| Crystal | Space group | Theory | Cell volume per atom [A^3/atom] |
|---|---|---|---|
| MgTiBr6 | R-3, no. 148 | WC | 26.1 |